Computed values

| compound | symmetry | case | method | result |
|---|---|---|---|---|
| BaIr | R-3m | - | DFT-LDA | cell volume per atom 34 Å³/atom |
| CaSbNO₂ | Ima2 | on the lattice of SrSbNO2 | HSE06 hybrid DFT | calculated band gap Eg 1.3 eV |